Within PBEsol on HSE06 geometries, Re on Hf's site in monoclinic HfO2 (space group P21/c) (charge +2, spin 1/2, about C1 symmetry, nucleus: Hf with 7 O at 2.02 to 2.26 Å, 3.33 Å from the atom with the most spin) is found to have a ∫(ρ↑ − ρ↓) dV over the atom's Voronoi cell of 0.002 electrons.

Ga hopping between interstitial positions in rhombohedral AlLaO₃ (path: the lowest for long-range travel, charge +1) was studied in DFT-r2SCAN (remark: rough, as the host's stress is far from linear; a rival form or path lies close; not checked against measurements), where its ΔP_min, lowest principal value of the transition-state elastic dipole tensor less the orientational average of the ground-state one (P > 0 for expansion) equals -4.9 eV, its ΔP2 (ΔP1 ≤ ΔP2 ≤ ΔP3), principal values of the saddle-point elastic dipole minus the orientation-averaged ground-state dipole, positive = expansive equals -2.3 eV and its largest principal value of the saddle-point elastic dipole tensor relative to the orientationally averaged ground-state dipole tensor (positive for lattice expansion) equals 25.4 eV.

A Ga atom (bonded to 4 O; 1.90 Å from the defect) at an O vacancy (charge +2; the missing O was bonded to 2 Ga and 1 Zn; nearest metals Ga at 1.9 Å, Zn at 2.6 Å, Ga at 2.6 Å, Ga at 3.3 Å and Zn at 3.4 Å) in amorphous In-Ga-Zn-O (In:Ga:Zn = 1:3:2) was studied in HSE06 on r²SCAN geometries (remark: such values missed their lab check; a learned potential made the glass), where its ⁷¹Ga quadrupole coupling constant (C_Q) equals 18.1 MHz.

Within DFT (LDA), calcium- and hafnium-codoped wurtzite AlN, with 16.7% and 16.7% of cation sites occupied, respectively (film orientation (0001), biaxial strain 0%, one Al₃₂Ca₈Hf₈N₄₈ SQS, switching path: uniform, via layered hexagonal) (remark: not checked against measurements) is found to have a polarisation switching barrier of 271.3 meV per formula unit, an energy of the switched state relative to the initial state, with the dopant sites unchanged of -16.2 meV per formula unit and a Psp (half the switching charge along c) of 112.3 μC/cm2.

Within ωB97M-V//r²SCAN+rVV10, iPrOH adsorbed on hydroxylated wurtzite ZnO(0001), with 5.6 bridging OH per nm² (coverage 0.92 × 10¹⁴ cm⁻², molecular state) (remark: not checked against measurements; the slab has an unscreened polarization field; at best metastable, as a reacted form is lower in r2SCAN+rVV10; a bond of the surface opens) is found to have an adsorption energy, negative when adsorption is favourable of -1.20 eV.

Within DFT-HSE06, the C interstitial at SiO₂/4H-SiC interfaces on the two polar faces (C-face (000-1) 4H-SiC/a-SiO₂ interface 2, 4.5 Å into the SiO₂, 1 O + 1 Si bonds when charged +2, 1 O + 2 Si bonds when charged -2) (remark: one site in one model; one charge is only metastable; includes a wider rearrangement of the stack; not converged with the cell's size; this method missed its lab check) is found to have a +2/+1 CTL referenced to the 4H-SiC VBM of -0.07 eV, an EC − E(+2/+1) for 4H-SiC of 3.20 eV, an E(+2/+1) − EV, with EV of amorphous SiO₂ of 2.11 eV and a depth of the (+2/+1) defect level below the conduction band edge of amorphous SiO₂ of 5.36 eV.

Within r²SCAN-D4//ωB97X-D3(BJ), the reaction of RuH₂(PF₃)₄ with HCl to form RuHCl(PF₃)₄ and H₂ in the gas phase (remark: the same calculation in ωB97M-V missed its lab check on transition metals' reaction enthalpies) is found to have an enthalpy change from reactants to products at 298 K of -18.3 kJ/mol.

a single S atom on a freestanding 1H-WSe₂ monolayer with one Se vacancy in the top surface was studied in transition-state theory on HSE06-D3(BJ) on r²SCAN+rVV10 geometries (remark: not checked against measurements; bonds of the sheet break open; the atom probably desorbs more easily than it passes; rough, by a factor of ten or more; no tunnelling), where its log10 of the hopping rate through the sheet in s⁻¹ from the landing site of a guest approaching from above, 25 °C equals -114.5 and its log10 of the hopping rate through the sheet in s⁻¹ from the landing site of a guest approaching from above, 400 °C equals -43.4.

Pd on the Si site in NiSi₂ (space group Fm-3m, No. 225) was studied in optB86b-vdW on r²SCAN geometries (remark: not checked against measurements; may not be converged with the cell's size), where its defect formation energy of dissolved Pd, chemical potentials fixed by bulk Pd and bulk Si equals -0.88 eV.

Within r²SCAN+rVV10, P42/nmc tetragonal Hf₀.₅Zr₀.₅O₂:(Sc,H), Sc on 6.25% of cation sites, H on 3.12% of anion sites (0 GPa, Hf₁₅Zr₁₅Sc₂O₆₂H₂ quasirandom supercell, single configuration) (remark: this method missed its lab check) is found to have a mean static relative permittivity at constant strain of 54.5, a lowest principal low-frequency permittivity at constant strain, electronic plus ionic of 18.2, a median principal value of the static relative permittivity tensor, constant strain of 71.2 and a highest principal component of the static clamped-strain permittivity of 74.1.

adsorbed SiH₂I on the silicon-terminated (210) surface of HfSi (indexed with b < c < a) was studied in r²SCAN+rVV10//rev-vdW-DF2 (remark: the same calculation in rev-vdW-DF2 missed its lab check; some starts fell apart, so it may be short-lived), where its ΔEf (vs. SiH₄(g), HI(g), H₂(g)) equals -2.36 eV.

the gas-phase oxidative addition Rh(EtCp) + CH3CH2I → Rh(C2H5)(EtCp)I was studied in PBE0-D3(BJ)//ωB97X-D3(BJ) (remark: the same calculation in ωB97M-V missed its lab check on activation energies; backside and radical paths weren't searched), where its enthalpic barrier at 298 K from infinitely separated reactants along the triplet reaction path equals -66.9 kJ/mol.

Within r²SCAN on r²SCAN+rVV10 geometries, the reaction Si-O + H2 → Si-H + H-O of one molecule with one Si-O bond in amorphous Si4O5N2 (at one 1.63 Å bond picked as typical, with the attacked Si bonded to 2 O and 2 N, and the leaving O to 2 Si at an angle of 152° to the bond) (remark: barely checked against measurements; a learned potential made the glass; probably about 0.2 eV too low, to judge by coupled cluster on molecules; the highest of 2 saddles) is found to have a relative TS energy ΔETS (w.r.t. the gas-phase reactant and guest-free glass) of 2.83 eV and a reaction barrier measured from the molecule's most stable state beside the bond of 2.88 eV.

Within r²SCAN+rVV10, the reaction O-H* + O-Ta(NMe2)4* → (O)2Ta(NMe2)3* + HNMe2 (later ligand exchange; following O-H* + Ta(NMe2)5 → O-Ta(NMe2)4* + HNMe2; the grafted Ta is bonded to two O of the surface) on hydroxylated ZrO₂(001) of the monoclinic phase, with 7.5 bridging OH groups per nm² (lateral cell size 1.07 nm²) is found to have a TS bond length of the new H-N bond of 1.54 Å, a TS bond length of the scissile O-H bond of 1.07 Å, a TS bond length of the scissile Zr-N bond of 3.64 Å and a TS bond length of the scissile Ta-N bond of 2.17 Å.

Within r²SCAN with HSE06 band edges, C on the O site in tetragonal O₃PbTi (space group P4mm, No. 99) (at the 2c position, 2 × Ti at ⟨d⟩ = 1.97 Å, under the growth limit most favourable to the dopant (Δμ_C = 0 eV, Δμ_O = -2.69 eV, zero = pure element)) (remark: not checked against measurements) is found to have a defect formation enthalpy with the Fermi energy at midgap of 3.96 eV.

Within r²SCAN+rVV10, the band of the antisymmetric Si-H stretch of SiH3 bonded to Ge (2 modes per cell) at the reacting site after the step SiH4(g) → SiH3* + H* (at the two atoms of one dimer (bare Ge and bare Ge)) on (2×1) Ge(001) with Cl termination everywhere else (A_cell = 2.6 nm²) (remark: the product may have lower forms) is found to have an average bond length for the stretching mode of 1.478 Å and a bond-parallel Cartesian force constant k∥ between the two bonded atoms of 17.4 eV/Å².